Simulation summary

Crystal, Symmetry, Case, Theory, Remark, ²⁹Si isotropic hyperfine coupling constant [MHz], Anisotropic ²⁹Si hyperfine constant b (A∥ = a + 2b) [MHz]
4H-SiC, No. 186, "Rh(Si) center, 4H polytype, charge -2, spin 3/2, on the hexagonal site of Si, about C3v symmetry, nucleus: Si with 4 C at 1.82 to 1.91 Å, 3.09 Å from the atom with the most spin, mean of 3 alike", r²SCAN on HSE06 geometries, the isotropic part lacks core polarization, -6.49, 0.36